Calculated properties

Within PBEsol, a single Sb adatom on bare α-Al2O3(0001) (remark: the same calculation in r2SCAN+rVV10 missed its lab check on barriers) is found to have a hopping diffusion barrier in the easiest direction of 0.521 eV.

The reaction O-H* + ZnMe2 → O-ZnMe* + CH4 (first ligand exchange) on α-cristobalite SiO2(101) surface with 4.9 single silanol groups/nm² (1.63 nm² supercell) was studied in r2SCAN+rVV10, where its highest occupied level of the slab (before the step, relative to vacuum) equals -8.31 eV, its lowest unoccupied level of the slab (before the step, relative to vacuum) equals -1.59 eV and its change in the cell's outward dipole (at the transition state, from the surface before the step) equals 0.18 e Å.

Within LAK on r2SCAN geometries, a Ga atom (bonded to 5 O at 1.87 to 2.15 Å) in amorphous gallium zinc oxide with an atomic Ga:Zn ratio of 1:2 (defect-free quenched configuration #5) (remark: such values missed their lab check; a learned potential made the glass) is found to have a quadrupole coupling C_Q of ⁷¹Ga of 15.9 MHz.

S-substituted ZnO (P63mc, O-site dopant fraction 1.39%, dopant density 5.9×10²⁰ cm⁻³) (without spin-orbit coupling, periodic arrangement of neutral dopant atoms, undoped bulk r2SCAN cell dimensions) was studied in r2SCAN (remark: not checked against measurements), where its band velocity relative to the undoped band's (corrected for the array's band folding, conduction band, at the level that one electron per dopant would reach) equals 1, its spectral weight kept by the unfolded band (conduction band, at the level that one electron per dopant would reach) equals 98 %, its share of the band on S (conduction band, at the level that one electron per dopant would reach) equals 0.8 % and its share of the band on the replaced atom before doping (conduction band, at the level that one electron per dopant would reach) equals 0.8 %.

Within r2SCAN, a Ga atom (bonded to 4 O; 3.16 Å from the defect) at interstitial H (charge -1; as a hydroxyl; nearest metals Ga at 2.5 Å, Ga at 2.6 Å, In at 2.8 Å, In at 3.0 Å and In at 3.1 Å) in amorphous indium gallium oxide with an atomic In:Ga ratio of 1:2 (remark: not checked against measurements; a learned potential made the glass; metals trap two of the electrons, and in HSE06 such forms are almost never as stable as charge +1; includes a lasting rearrangement of the glass; without the cell's charged background, about 0.2 eV higher per unit of positive charge; with the core hole its sign may differ) is found to have an initial-state Ga 1s binding-energy shift (relative to its element's mean in the defect-free film) of -0.15 eV and an initial-state Ga 1s binding-energy shift (relative to the same atom without the defect) of 0.03 eV.

Within r2SCAN, cleavage on the (100) plane of RuTi (space group Pm-3m) (cut between atomic planes 1.53 Å apart, with Ti outermost on one side and Ru on the other) (remark: not checked against measurements; r2SCAN probably overstates the clean faces' magnetism) is found to have a relaxed work of separation (both faces together, in the 1×1 cell) of 6.31 J/m², a rigid work of separation (both faces together, unrelaxed) of 6.97 J/m², a peak traction (in rigid separation) of 43.6 GPa, an opening at the peak traction of 0.6 Å and a rigid work of separation per broken bond of 0.68 eV.

Within LAK on r2SCAN geometries, an O atom (bonded to 3 Ga at 1.84 to 1.92 Å) in amorphous gallium zinc oxide with an atomic Ga:Zn ratio of 5:1 (defect-free quenched configuration #8) (remark: such values missed their lab check; a learned potential made the glass) is found to have a quadrupole coupling C_Q of ¹⁷O of 4.79 MHz.

gaseous Te(NEt2)(OH) (name: (diethylamido)(hydroxo)tellurium) was studied in r2SCAN-D4//ωB97X-D3(BJ) (remark: not checked against measurements; the ion is at best metastable), where its adiabatic ionization energy equals 7.08 eV.